Calculated properties

Compound	Symmetry	Case	Method	Remark	log10 of the vacancy concentration per host atom required to trap 50% of the Cl at 100 °C	log10 of the vacancy concentration per host atom required to trap 50% of the Cl at 400 °C	log10 of the vacancy concentration per host atom required to trap 50% of the Cl at 800 °C
orthorhombic titanium disilicide	Fddd	V_Ti–Cl complex	RPBE on rescaled r²SCAN geometries	not checked against measurements	-36.6	-20.6	-13.2